DFT results

LAK run on AlSc2N3 (P-3m1, No. 164) finished: calculated E_gap = 1.01 eV
SCAN run on B2AlN3 (P3m1, No. 156) (remark: doubtful: it includes the strain energy of another functional's geometry) finished: formation energy from the elements = -1.15 eV per atom